We ran PBEsol on KNbS3 [No. 38] (-2.4% uniaxial strain along [001]) and found that its uniaxial stress, positive in tension is -0.779 GPa.